We ran r2SCAN on HSE06 geometries on Nb incorporated on the Hf sublattice next to C incorporated on the O sublattice (NbHf–CO) in monoclinic HfO2 in P2_1/c, #14 (charge +2, spin 1/2, on the O site with 3 Hf at a mean 2.08 Å, about C1 symmetry, nucleus: O with 3 Hf at 2.05 to 2.11 Å, 2.8 Å from the atom with the most spin) (remark: in a test radical the isotropic part was over 25% off the all-electron value) and found that its isotropic ¹⁷O hyperfine constant A_iso is -8.59 MHz and its uniaxial hyperfine constant b of the oxygen-17 nucleus (A∥ = a + 2b) is -3.18 MHz.